DFT results

r2SCAN+rVV10 predicts that the 180° domain wall on (010) in polar orthorhombic (Pca21) ZrO2 (with the tetragonal pattern reversed and the polar layers in register, which is locally Pbca, strained across the polar axis by 0% along a and +1.5% along b) has a mean Zr bond length in the bulk-like region of a domain of 2.167 angstrom, a mean bond length of Zr at the wall of 2.165 angstrom and a ⟨d(Zr)⟩, saddle point of wall motion of 2.156 angstrom.